GGA-PBEsol predicts that ZrSiO4 (P21/c) has an electron effective mass of 0.98 electron masses.